DFT results

compound  space group  theory  remark  result
rhombohedral SrMn₁₅TeS₁₅  R3m, No. 160  HSE06 hybrid DFT  -  calculated VBM–CBM gap 2.56 eV
monoclinic BiO(HCO₃)  C2/m, No. 12  r2SCAN+rVV10  -  shear modulus μ 23 GPa; Young's modulus 62 GPa
trigonal Mn₂Fe₇Si₃ (101̄4) surface  P3m1, No. 156  RPBE  on the second side of (10−14), next to Fe and Mn  dissociation barrier of adsorbed N₂ (RPBE) 1.39 eV; DFT-RPBE N₂ dissociation barrier starting from the gas-phase molecule 1.03 eV; RPBE energy of the N₂ dissociation transition state relative to the gas-phase molecule and clean surface 1.03 eV
Ir2Ga  Pnma  r2SCAN meta-GGA  -  magnetization M 0.00 μ_B/atom